Simulation summary

At the r²SCAN+rVV10 level, tricarbonyl(trimethylenemethane)ruthenium adsorbed on a full inhibitor layer of (dimethylamino)trimethylsilane (bound by SiMe3(NMe2) → SiC5H14N* + ½ H2; 2.0 per nm²) on clean (100) facet of Cu (supercell area of 1.01 nm²) shows a shortest H(molecule)–H(inhibitor) distance of 2.14 Å, a height of the precursor Ru atom above the topmost heavy atom of the undisturbed layer of 1.4 Å and a sum of the Bader net atomic charges over the adsorbed molecule of -0.04 e.
At the transition-state theory on optB88-vdW//r²SCAN+rVV10 level, the reaction Si-H* + Ru(tmm)(CO)3 → Si-Ru(CO)3(tmm·H)* (Ru(tmm)(CO)3 = tricarbonyl(trimethylenemethane)ruthenium) at a full inhibitor layer of (dimethylamino)trimethylsilane (bound by SiMe3(NMe2) + H* → SiC3H9* + C2H7N; 3.4 per nm²) on (2×1)-reconstructed Si(100) with each dimer capped by one OH and one H (OH groups all on the same side of the row) (1.18 nm² supercell, gas pressure 10 Pa) (remark: not checked against measurements; a surface atom is drawn up, over an unknown barrier; an electron may have moved between the precursor and the surface; from a constrained structure, not a true saddle; its electronic state is in doubt; other bonds change too; with estimated vibrations) shows a log k (base 10, k in s⁻¹) for the surface reaction from the adsorbed state at 250 °C of -44.4.
At the r²SCAN+rVV10 level, the reaction Ru(PhEt)* + H2 → RuH(PhEt·H)* on amorphous MoO3 with 4.1 OH per nm² (a model of molybdenum's native oxide), carrying the product of Ru(PhEt)(Et-chd) → Ru(PhEt)* + Et-chd (supercell area of 1.46 nm²) (remark: not checked against measurements; a lower path may exist; an approximate top, which may be no true saddle; one patch of a glass that a learned potential made; the precursor's own reaction is doubtful) shows an E_TS relative to the separated reactants of 1.02 eV.
According to optB88-vdW//r²SCAN+rVV10, the reaction O-H* + ZrCp(NMe2)3 → O-Zr(C5H5)(NMe2)2* + HNMe2 (ZrCp(NMe2)3 = (cyclopentadienyl)tris(dimethylamido)zirconium) at a full inhibitor layer of butanethiol (bound by BuSH + OH* → C4H9S* + H2O; 3.3 per nm²) on amorphous HfO2 surface with an OH density of 6.7 nm⁻² (supercell area of 1.19 nm²) (remark: not checked against measurements; a surface atom is drawn up, over an unknown barrier; one patch of a glass that a learned potential made) has a reaction energy with the products still adsorbed, referenced to the separated reactants of -0.49 eV and an energy of the separated products relative to the separated reactants of -0.06 eV.
According to transition-state theory on HSE06-D3(BJ)//r²SCAN+rVV10, the reaction C4H9S* + H2O → BuSH + OH* at a full inhibitor layer of butanethiol (bound by BuSH + OH* → C4H9S* + H2O; 5.7 per nm²) on wurtzite CoO(0001) with 5.7 bridging OH per nm² (a model of cobalt's native oxide) (1.40 nm² cell, gas at 10 Pa) (remark: r2SCAN+rVV10 missed its lab check on layers' densities and losses; includes a rearrangement of the surface; may be too slow, as its settled product isn't used) has a log10 of the site-normalised net rate (s⁻¹) at 150 °C, parallel reactions not considered of -11.1, a log10 of the site-normalised net rate (s⁻¹) at 250 °C, parallel reactions not considered of -7.7, a log10 of the site-normalised net rate (s⁻¹) at 350 °C, parallel reactions not considered of -5.4 and a log10 of the site-normalised net rate (s⁻¹) at 450 °C, parallel reactions not considered of -3.8.
According to r²SCAN+rVV10, the reaction MoF6 → MoF5* + F* at a full inhibitor layer of acetylacetone (enol) (bound by Hacac → C5H7O2* + ½ H2; 3.3 per nm²) on clean (110) facet of Mo (supercell area of 1.54 nm²) has a transition-state Mo-F distance of the reacting pairs, shorter of the two of 2.39 Å and a longer active Mo-F distance in the transition state of 2.47 Å.
According to ωB97M-V//r²SCAN+rVV10, H2O adsorbed on a full inhibitor layer of 2,2,6,6-tetramethyl-3,5-heptanedione (enol) (bound by Hthd + NH2* → C11H19O2* + NH3; 1.7 per nm²) on a-Si3N4 with 4.3 NH2/nm² and 4.3 NH/nm² (supercell area of 1.16 nm²) (remark: r2SCAN+rVV10 missed its lab check on layers' densities and losses; one patch of a glass that a learned potential made; the slab has a lower form) has a non-dissociative adsorption energy (negative if bound) of -0.29 eV.
At the transition-state theory on r²SCAN+rVV10 level, the reaction [C4H9S]* + MoCl5 → Cl* + [C4H9S]MoCl4 at a full inhibitor layer of butanethiol (bound by BuSH → C4H9S* + H*; 3.6 per nm²) on bare CoSi2(111) with the surface stacking sequence Si/Co/Si (1.10 nm² supercell, gas pressure 10 Pa) (remark: not checked against measurements; each molecule is taken to wait as the bound ion; other bonds change too; the adsorbed precursor is ionized, so this holds only at about one per cell; with estimated vibrations) shows a log10 of the site-normalised net rate (s⁻¹) at 250 °C, parallel reactions not considered of -5.8, a log10 of the site-normalised net rate (s⁻¹) at 400 °C, parallel reactions not considered of -2.5 and a log10 of the site-normalised net rate (s⁻¹) at 550 °C, parallel reactions not considered of -2.3.
At the RPBE//r²SCAN+rVV10 level, an inhibitor layer of aniline (bound by aniline → C6H6N* + ½ H2) on bare Ru(10-10) (0.92 nm² cell) (remark: r2SCAN+rVV10 missed its lab check on layers' densities and losses; its electronic state is in doubt; this form may be reached only by further steps) shows a saturation coverage, until sites run out or further molecules gain over 2.0 eV less than the first of 4.4 molecules per nm².
At the r²SCAN+rVV10 level, the reaction Ru(EtCp)2 → C14H17Ru* + H* (by C-H scission, on the surface's metal atoms; Ru(EtCp)2 = bis(ethylcyclopentadienyl)ruthenium) at a full inhibitor layer of butylsilane (bound by SiH3(nBu) → SiC4H11* + ½ H2; 5.6 per nm²) on clean TiN(100) (supercell area of 1.78 nm²) (remark: not checked against measurements; a structure isn't fully relaxed; from a constrained structure, not a true saddle; the inhibitors move aside, over an unknown barrier) shows an E_TS relative to the separated reactants of 6.21 eV, an activation energy from the adsorbed state of 6.70 eV and a shift of the transition-state energy by the inhibitor, inhibited less uninhibited surface, each at its best site of 5.88 eV.
At the transition-state theory on r²SCAN+rVV10 level, the reaction Ru(EtCp)2 → C14H17Ru* + H* (by C-H scission; Ru(EtCp)2 = bis(ethylcyclopentadienyl)ruthenium) at a full inhibitor layer of acetic acid (bound by AcOH + OH* → C2H3O2* + H2O; 3.8 per nm²), less one molecule per cell, on OH-terminated disordered RuO2 layer on Ru(0001) at 3.8 OH/nm², modelling native ruthenium oxide (1.57 nm² supercell, gas pressure 10 Pa) (remark: not checked against measurements; from a constrained structure, not a true saddle; one patch of a glass that a learned potential made; the reference layer relaxed to a lower form; with estimated vibrations) shows an activation energy of the reaction from the adsorbed state, from the local Arrhenius slope at 250 °C of 1.48 eV, a log10 of the pre-exponential factor for the reaction from the adsorbed state in s⁻¹ at 250 °C of 13.5, a log k (base 10, k in s⁻¹) for the surface reaction from the adsorbed state at 250 °C of -0.7, a log10 of the reverse rate constant in s⁻¹ at 250 °C of 6.1 and a log10(forward TOF / s⁻¹) at 250 °C, without the back reaction of -6.4.
At the r²SCAN+rVV10 level, the reaction MoF6 → MoF5* + F* (opening one of the surface's Si-Ge bonds) on dimerized (100) face of Si0.5Ge0.5 (2×1 reconstruction, every dimer atom singly H-terminated) (supercell area of 1.22 nm²) (remark: this method missed its lab check on barriers; a spin crossing wasn't calculated; from a constrained structure, not a true saddle; its electronic state is in doubt; one random arrangement of the alloy; the path was followed in a higher electronic state) shows an E_TS relative to the separated reactants of 0.17 eV.
At the rev-vdW-DF2//r²SCAN+rVV10 level, the reaction Ge-H* + MoO2Cl2 → Ge-Cl* + MoHO2Cl on Ge(100)-(2×1), with one H on each dimer atom (1.28 nm² cell) (remark: not checked against measurements) shows a reaction energy with the products still adsorbed, referenced to the separated reactants of 0.21 eV, an energy of the separated products relative to the separated reactants of 0.61 eV and a gaseous product desorption energy of 0.40 eV.
According to r²SCAN+rVV10, the reaction MoO2Cl2 → MoOCl2* + O* at a full inhibitor layer of aniline (bound by aniline → C6H6N* + H*; 2.7 per nm²) on pristine NiSi(010) in the Pnma setting, where b is the smallest lattice parameter (supercell area of 1.13 nm²) (remark: the slab has a lower form) has a QTAIM charge of the reacting Mo atom at the transition state of 1.78 e and a QTAIM charge of the reacting O atom at the transition state of -1.61 e.
According to HSE06-D3(BJ)//r²SCAN+rVV10, MoO2Cl2 adsorbed on a full inhibitor layer of (dimethylamino)dimethyl(octyl)silane (bound by SiMe2(nOct)(NMe2) + H* → SiC10H23* + C2H7N; 2.7 per nm²) on amorphous Al2O3 surface with an OH density of 7.2 nm⁻² (supercell area of 1.11 nm²) (remark: not checked against measurements; one patch of a glass that a learned potential made; the slab has a lower form) has a non-dissociative adsorption energy (negative if bound) of -0.76 eV.
At the r²SCAN+rVV10 level, dimethylbis(methylcyclopentadienyl)hafnium adsorbed on a full inhibitor layer of acetylacetone (enol) (bound by Hacac → C5H7O2* + ½ H2; 2.7 per nm²), less one molecule per cell, on clean (110) facet of W (supercell area of 1.48 nm²) shows a shortest adsorbate–surface C–W distance (C of the adsorbate, W of the surface) of 2.26 Å, a height of the precursor Hf atom above the topmost heavy atom of the undisturbed layer of 1.1 Å and a sum of the Bader net atomic charges over the adsorbed molecule of -1.06 e.
According to HSE06-D3(BJ)//r²SCAN+rVV10, the reaction [C4H12NSi]* + CoCp(CO)2 → [C4H12NSi]Co(C5H5)(CO)* + CO (CoCp(CO)2 = dicarbonyl(cyclopentadienyl)cobalt) at a full inhibitor layer of bis(dimethylamino)dimethylsilane (bound by SiMe2(NMe2)2 + H* → SiC4H12N* + C2H7N; 2.1 per nm²) on amorphous SiO2 surface with an OH density of 4.1 nm⁻² (supercell area of 1.45 nm²) (remark: not checked against measurements; its electronic state is in doubt; one patch of a glass that a learned potential made; the slab has a lower form) has an E_TS relative to the separated reactants of 1.46 eV and an activation energy from the adsorbed state of 2.12 eV.
According to transition-state theory on HSE06-D3(BJ)//r²SCAN+rVV10, the reaction [C2H3O2]* + MoCl5 → Cl* + [C2H3O2]MoCl4 at a full inhibitor layer of acetic acid (bound by AcOH + OH* → C2H3O2* + H2O; 3.4 per nm²) on amorphous WO3 with an OH density of 4.1 nm⁻², as a model of native W oxide (1.46 nm² supercell, gas pressure 10 Pa) (remark: not checked against measurements; from a constrained structure, not a true saddle; one patch of a glass that a learned potential made; with estimated vibrations) has a log k (base 10, k in s⁻¹) for the surface reaction from the adsorbed state at 400 °C of -2.2.
According to rev-vdW-DF2//r²SCAN+rVV10, bis(ethylcyclopentadienyl)ruthenium adsorbed on a full inhibitor layer of trimethoxy(propyl)silane (bound by Si(nPr)(OMe)3 → SiC6H15O3* + ½ H2; 1.4 per nm²), less one molecule per cell, on clean (0001) facet of Co (supercell area of 1.47 nm²) (remark: not checked against measurements) has a non-dissociative adsorption energy (negative if bound) of -1.05 eV.
According to transition-state theory on r²SCAN+rVV10, the reaction [C4H7O]* + Hf(NMe2)4 → NMe2* + [C4H7O]Hf(NMe2)3* (Hf(NMe2)4 = tetrakis(dimethylamido)hafnium) at a full inhibitor layer of butanal (bound by butanal → C4H7O* + H*; 3.8 per nm²) on clean (001) surface of C54-type TiSi2 (1.57 nm² supercell, gas pressure 10 Pa) (remark: not checked against measurements; from a constrained structure, not a true saddle; other bonds change too; the product can fall back, so it assumes a further step that takes 1 s; the slab has a lower form; with estimated vibrations) has a log10 of the site-normalised net rate (s⁻¹) at 150 °C, parallel reactions not considered of -18.7, a log10 of the site-normalised net rate (s⁻¹) at 250 °C, parallel reactions not considered of -19.1 and a log10 of the site-normalised net rate (s⁻¹) at 350 °C, parallel reactions not considered of -19.4.
At the rev-vdW-DF2//r²SCAN+rVV10 level, H2 adsorbed on amorphous TiO2 with 4.1 OH per nm², carrying the product of O-H* + Ru(chd)(CO)3 → O-Ru(CO)3(chd·H)* (1.46 nm² cell) (remark: not checked against measurements; one patch of a glass that a learned potential made) shows a non-dissociative adsorption energy (negative if bound) of -0.10 eV.
According to transition-state theory on r²SCAN+rVV10, the reaction Ru(chd)(CO)3 → Ru(chd)(CO)2* + CO* (Ru(chd)(CO)3 = tricarbonyl(1,3-cyclohexadiene)ruthenium) on bare Pt(111) (1.07 nm² cell, gas at 10 Pa) (remark: this method missed its lab check on sticking probabilities; a higher saddle may lie on the way; an unconfirmed saddle; from a constrained structure, not a true saddle; its electronic state is in doubt) has a log10 of the reverse rate constant in s⁻¹ at 250 °C of 1.6.